GGA-PBEsol run on yttrium hexaboride (Pm-3m), at 5 GPa (remark: doubtful) finished: resistivity at 300 K = 47 μΩ cm [experimental value: YB6 (Pm-3m) at ambient pressure: resistivity 40 μΩ cm (ceramic, 298 K, hot-pressed, extrapolated to zero porosity)]